DFT results

Task: estimate the DFT (r2SCAN) result for chalcopyrite ZnSnP2 in I-42d (temperature: 300, doping: 18).
Answer: conductivity mass with 10¹⁸ electrons per cm³ at 300 K 0.12 mₑ, complexity factor with 10¹⁸ electrons per cm³ at 300 K 1.1, peak power factor with electrons at 300 K for 10 fs along the best axis 22.2 μW/(cm K²), conductivity mass with 10¹⁸ holes per cm³ at 300 K 0.47 mₑ, complexity factor with 10¹⁸ holes per cm³ at 300 K 3.9 and peak power factor with holes at 300 K for 10 fs along the best axis 14.8 μW/(cm K²)